Calculated properties

Formula & Theory & Remark & Standard deviation over sites of the effective correlation energy U [eV] \\
\hline
N-doped amorphous Ga-Zn-O (one N_O, Ga:Zn = 5:1) & hybrid DFT (HSE06) & a learned potential made the glass; not checked against measurements, and a related check on crystals missed; a single hole may be bound too weakly & 0.50 \\